Simulation summary

CdCa$_2$SbBr$_3$ (P4/mmm, no. 123) by LDA (remark: doubtful: the cell and its end members may not have kept one structure) -> formation energy referenced to the Pm$\bar{3}$m phases of Ca$_3$SbBr$_3$ and Cd$_3$SbBr$_3$ -3.818 meV per atom